formula	symmetry	system	theory	remark	result	measured
ordered Zr₀.₅Ti₀.₅H	#47	+2% biaxial strain in (010), no Poisson relaxation	LAK	-	average DOS within approximately ±0.2 eV of the Fermi level 0.462 states/eV per atom; Fermi-surface average of vF 3.196 10⁵ m/s	-
Ag6STeCl2	C2	-	PET-MAD-S 1.6 (machine-learned potential)	doubtful: it relaxed to a cell whose proportions differ from the given one's by over 8%	formation enthalpy -0.30 eV/atom	-
LaSc2Ga3N6	P3m1	-	PBEsol	-	calculated E_gap 0.00 eV	-
PdRuFe₂	#123	fixed Fe₂CoPd cell	PBEsol	-	net magnetization 1.26 μB per atom	-
ordered Hf₀.₅Zr₀.₅O₂	#12	-	PET-OMat-S (machine-learned potential)	-	cell volume per atom 14.4 Å^3/atom	-
GaIn₂SbAs₄	#82	-	PBEsol	-	average DOS within approximately ±0.2 eV of the Fermi level 0.281 states/eV per atom	-
V2MoO8	-	sheet, +1% uniaxial strain along a shortest lattice vector, other dimensions held	r²SCAN	-	mean NN distance 1.712 angstrom; thickness t measured between outermost atomic centres 4.291 angstrom; shortest O–X distance (X in the first shell) 1.561 angstrom; distance from oxygen to the furthest atom in its first coordination sphere 1.968 angstrom	-
ordered Ta₀.₇₅Nb₀.₂₅Ru	#139	16 GPa	PBE	-	calculated E_gap 0.00 eV	-
6H-SiC	-	(11-20) in-plane biaxial strain of +2.4%	r2SCAN+D4	-	hole effective mass (harmonic mean over directions) 0.608 mₑ	SiC (6H, P63mc): hole mass 1 m_e (p-type, Hall measurements)
Cd₂K₄CS₂	#123	-	PBEsol	-	average DOS within approximately ±0.2 eV of the Fermi level 0.509 states/eV per atom	-
InSbSeTe₂	#160	-	PBE+D3(BJ)	-	formation enthalpy -0.25 eV/atom	-
CsCl-type FeTi	-	+3.6% biaxial strain in (001), no Poisson relaxation	PET-OMat-S (machine-learned potential)	-	strain energy Es 42.95 meV atom⁻¹; ⟨σ∥⟩ (tension positive) 13.81 GPa	-